At the r2SCAN with HSE06 band edges level, a Zr-for-La substitution (Zr_La) in rhombohedral Ca2LaNbO6 in R3 (in the growth that favours it most) (remark: further charges may be stable) shows a formation energy at the VBM for charge state 0 of 0.88 eV.
At the r2SCAN+U shifted to the HSE06 gap level, monoclinic Ca2FeTaO6 in P21/m shows a photon energy hν at the 10 per micron onset of direct absorption of 4.43 eV.
According to r2SCAN+rVV10 with HSE06 band edges, Pa-3 FeS2(100) on P-4m2 AlGaAs2(001) [zincblende (100)] (remark: this method missed its lab check) has a valence band offset E_v(FeS2) − E_v(AlGaAs2) of -1.23 eV and a conduction band offset E_c(FeS2) − E_c(AlGaAs2) of -0.74 eV.
At the r2SCAN with HSE06 band edges level, a vanadium-for-Y substitution in tetragonal yttrium oxyfluoride shows a zero-phonon line for electron capture in charge state +1 of 3.73 eV, a reorganization energy for electron capture by the q = +1 defect of 1.13 eV, a mean phonon energy ħω for electron capture at q = +1 of 84 meV, a PL band maximum ħω_max for radiative capture of a CBM electron in charge state +1 of 2.60 eV and a photoluminescence linewidth at 300 K for recombination of a conduction-band electron with the defect in charge state +1 of 0.75 eV.
At the r2SCAN with HSE06 band edges level, a La-for-Ba substitution (La_Ba) in trigonal Ba3CdTa2O9 (barium cadmium tantalate) in P-3m1 (site 2d at 1/3 2/3 0.34, in the growth that favours it most) (remark: further charges may be stable) shows a defect formation enthalpy with the Fermi energy at midgap of 0.17 eV.
According to r2SCAN meta-GGA, the 197Au Mössbauer spectrum of monoclinic Y3Au2Al4 in C2/m has a Mössbauer quadrupole splitting of gold of 3.74 mm/s, an electric field gradient V_zz at Au of 34.8 ×10²¹ V/m² and a (V_xx − V_yy)/V_zz at the Au site of 0.28.
According to r2SCAN meta-GGA, Sc2Mg2Fe in I4/mmm has an avg. spin mag. moment per Fe (own + induced) of 1.3 Bohr magnetons.
At the r2SCAN meta-GGA level, orthorhombic Ba2AuGeSi2 in Fmmm shows a (V_xx − V_yy)/V_zz at the Si site of 0.28.
At the r2SCAN meta-GGA level, hexagonal NaHgIn in P-6m2 shows an electric field gradient V_zz at Hg of 34.3 ×10²¹ V/m² and a (V_xx − V_yy)/V_zz at the Hg site of 0.00.
At the r2SCAN meta-GGA level, tetragonal ZrRh2IrB in P4/mmm shows a (V_xx − V_yy)/V_zz at the Rh site of 0.49.
At the r2SCAN meta-GGA level, orthorhombic Sr5Pt2Au2 in Cmce shows an electric field gradient V_zz at Pt of -16.9 ×10²¹ V/m², a (V_xx − V_yy)/V_zz at the Pt site of 0.25, an electric field gradient V_zz at Au of -2.08 ×10²¹ V/m², a (V_xx − V_yy)/V_zz at the Au site of 0.07, a magnitude of the Au quadrupole coupling constant of 27.5 MHz and a max. NQR freq. (Au) of 13.8 MHz.
At the r2SCAN meta-GGA level, the 197Au Mössbauer spectrum of trigonal Sr6Rh2Au in P-31m shows a Mössbauer quadrupole splitting of gold of -0.12 mm/s, an electric field gradient V_zz at Au of -1.14 ×10²¹ V/m² and a (V_xx − V_yy)/V_zz at the Au site of 0.00.
According to r2SCAN+rVV10, GeS (001) deposited on MgIn2S4 (100) has an ideal work of separation of 0.35 J/m^2 and an interfacial dipole energy of -0.46 eV.
According to r2SCAN meta-GGA, rhombohedral Li2PbIrO6 in R3 has a theoretical electronic band gap of 0.27 eV.
According to r2SCAN with spin–orbit coupling, tetragonal Mn6Ge2N in P-4m2 has a magnetocrystalline anisotropy constant of -0.36 MJ/m³ and a magnetocrystalline anisotropy energy of -0.046 meV per magnetic atom.
According to r2SCAN meta-GGA, PtAgAu2 in Cmmm has a magnitude of the Au quadrupole coupling constant of 150 MHz and a max. NQR freq. (Au) of 83.1 MHz.
According to r2SCAN meta-GGA, interstitial Cu in amorphous Al3O3N (mean over sites, Fermi level at the valence band's top, against fcc Cu) (remark: the same calculation in HSE06 failed its lab check in oxides; a learned potential made the glass) has a formation energy of the +2 charge state of -0.22 eV, a formation energy of the +1 charge state of 0.02 eV, a formation energy of the 0 charge state of 3.17 eV and a formation energy of the -1 charge state of 5.99 eV.
At the r2SCAN+U level, pyrolusite (manganese dioxide) (at 300 K) shows a frequency ω at which the normalized cumulative κ_L reaches 50% of 152 cm^-1 and a frequency ω at which the normalized cumulative κ_L reaches 90% of 314 cm^-1.
At the r2SCAN meta-GGA level, orthorhombic La2Ir2Cu in Immm shows a magnitude of the Ir quadrupole coupling constant of 765 MHz and a max. NQR freq. (Ir) of 408 MHz.
According to r2SCAN meta-GGA, the 193Ir Mössbauer spectrum of TiIrPt2 in P4/mmm has a Mössbauer quadrupole splitting of iridium of -0.92 mm/s, an electric field gradient V_zz at Ir of -5.99 ×10²¹ V/m² and a (V_xx − V_yy)/V_zz at the Ir site of 0.00.
At the HSE06 with a spin-orbit shift level, GaSe/Bi2Te2S bilayer shows a theoretical energy gap of Bi2Te2S of 0.576 eV and a theoretical energy gap of GaSe of 2.983 eV.
At the r2SCAN with spin–orbit coupling level, orthorhombic LuCoSn in Pnma shows an orbital moment of Lu for c-axis magnetisation of 0.007 Bohr magnetons.
According to r2SCAN with HSE06 band edges, a Nb-for-Ti substitution (Nb_Ti) in karrooite (magnesium dititanate) in Cmcm (in the growth that favours it most) (remark: further charges may be stable) has a defect formation enthalpy with the Fermi energy at midgap of -1.39 eV.
At the r2SCAN meta-GGA level, Ca4YO(BO3)3 in Cm (at 300 K) shows a phononic part of the thermal conductivity for heat flow along the crystallographic a axis of 1.8 W m-1 K-1 and a lattice thermal conductivity κ_l in the c direction of 2.4 W m-1 K-1. Measurements on it find a thermal conductivity of 2.6 W/(m K) (single crystal, along X, 293 K, along dielectric axis X) and a thermal conductivity of 3.01 W/(m K) (single crystal, along Z, 293 K, along dielectric axis Z).
According to r2SCAN with HSE06 band edges, a Cl-for-O substitution (Cl_O) in orthorhombic BaTiO3 (barium titanate) in Amm2 (site 4e at 0.5 0.24 0.27, in the growth that favours it most) (remark: further charges may be stable; By its imaginary polar vibration the perfect crystal would distort at 0 K, and these numbers are for the undistorted form) has a formation energy at the VBM for charge state +1 of -1.22 eV and a formation energy at the VBM for charge state 0 of 2.25 eV.
At the G₀W₀@PBE level, monoclinic Pb3BiV3O12 in Cc (on the r2SCAN structure) shows a theoretical electronic band gap of 4.16 eV.
According to r2SCAN meta-GGA, BaTiPt in P4/nmm has an electric field gradient V_zz at Pt of -14.1 ×10²¹ V/m² and a (V_xx − V_yy)/V_zz at the Pt site of 0.00.
According to r2SCAN+rVV10, the 189Os Mössbauer spectrum of CoOs(NH3)6(SCN)6 in P-1 has an e²qQ for Os of 18.61 mm/s, an electric field gradient V_zz at Os of 26.1 ×10²¹ V/m² and a (V_xx − V_yy)/V_zz at the Os site of 0.71.
At the r2SCAN with HSE06 band edges level, Ti on Al's site in LiAlSi2O6 in C2/c shows a (-1/-3) thermodynamic transition level below the conduction band edge of 0.49 eV.
According to r2SCAN+rVV10, monoclinic CuHgInTe3 in Cm has an RMS atomic displacement (Cu, a axis, 298 K) of 0.147 Å, an rms displacement of Cu along the b axis at 298 K of 0.138 Å, a square root of the c-axis mean-square displacement (MSD) of Cu at 298 K of 0.151 Å, an RMS atomic displacement (Hg, a axis, 298 K) of 0.157 Å, an rms displacement of Hg along the b axis at 298 K of 0.182 Å and a square root of the c-axis mean-square displacement (MSD) of Hg at 298 K of 0.172 Å.
According to r2SCAN meta-GGA, orthorhombic Zr3NiIr2Zn2Al in Amm2 has an electric field gradient V_zz at Ir of 34.6 ×10²¹ V/m² and a (V_xx − V_yy)/V_zz at the Ir site of 0.15.
According to r2SCAN+rVV10, trigonal PtS2O6F2 in P-3 has a square root of the c-axis mean-square displacement (MSD) of F at 298 K of 0.125 Å and an rms displacement of F perpendicular to c at 298 K of 0.188 Å.